First-principles data

## orthorhombic ZrYB4 [Immm]
DFT (r2SCAN) results
interband ε2 (0.5 eV): 8.8
interband ε2 (0.75 eV): 16
interband ε2 (1 eV): 10
interband ε2 (1.25 eV): 5.8
interband ε2 (1.5 eV): 6.6
interband ε2 (2 eV): 12

## monoclinic ZnAg [Cm]
DFT (r2SCAN) results
plasma frequency: 7.55 eV
rms Fermi velocity: 12.4 ×10⁵ m/s
resistivity times mean free path: 11.0 ×10⁻¹⁶ Ω m²
lowest plasma frequency: 6.80 eV
highest plasma frequency: 8.33 eV
resistivity times mean free path along best axis: 9.09 ×10⁻¹⁶ Ω m²